Calculated properties

Task: estimate the rVV10 result for In2PbGeTe2 (Cm).
Answer: average volume per atom 36.3 Å³ per atom

Q: What does DFT-r2SCAN give for BaYAgSTeSe (Cmc21)?
A: The average volume per atom is 27.9 Å³ per atom.

Q: What does DFT (LDA) give for ordered InAl0.5Ga0.5O3 (Cm)?
A: The average volume per atom is 11.9 Å³ per atom.

Task: estimate the DFT-HSE06 result for Zn2Ga2O5 (R3m) (+1.5% biaxial strain in the (10-10) plane).
Answer: average volume per atom 11.1 Å³ per atom

Task: estimate the EAM (force field) result for PtPd3 (P-6m2).
Answer: average volume per atom 14.7 Å³ per atom

Q: What does DFT-PBEsol give for Nb2WMo2 (I4/mmm)?
A: The average volume per atom is 16.2 Å³ per atom.

Q: What does DFT (LDA) give for ordered PbSe0.5S1.5 (Fmm2)?
A: The average volume per atom is 23.5 Å³ per atom.

Task: estimate the PET-OMat-S (machine-learned potential) result for full-Heusler TiCo2Ge (+2% biaxial strain in the (110) plane).
Answer: average volume per atom 12.7 Å³ per atom